Computed values

r2SCAN+rVV10 gives a free-standing (211) film of 4 cation layers cut from antipolar orthorhombic (Pbca) Hf0.5Zr0.5O2 (indexed on a 10.0 × 5.2 × 5.1 Å cell, Hf and Zr in alternate planes, bare) (remark: not checked against measurements) a surface stress σ$_{s}$ parallel to the 7.29 Å side of the cell (+ tensile, − compressive) of 3.81 N/m, a tension-positive surface stress at right angles to the cell's 7.29 Å side of 3.86 N/m and an absolute off-diagonal component of the surface stress tensor, with one axis along the 7.29 Å cell edge of 0.13 N/m.